First-principles data

compound & symmetry & case & functional & formation energy [eV] \\
\hline
Co4Al3Fe & Im-3m & neutral Al-on-Co antisite, 32-atom cell, from the pure elements & PBE & 0.92 \\